Calculated properties

hybrid DFT (HSE06) predicts that Al on Si's site near the interface of nitrided SiO2 on the polar faces of 4H-SiC (5.8 Å into 4H-SiC from interface 1, Si face (0001) of 4H-SiC against nitrided SiO2) (remark: one site in one model; this method missed its lab check) has a transition level above valence band of 4H-SiC (0/-1) of 0.61 eV.